Simulation summary

VNiB3(010) slab (Cmcm) by r2SCAN meta-GGA => surface energy per unit area 1.9 J/m2
low-pressure magnesium boronitride(20-21) slab by r2SCAN+rVV10 (remark: may be polar) => surface energy per unit area 1.5 J/m2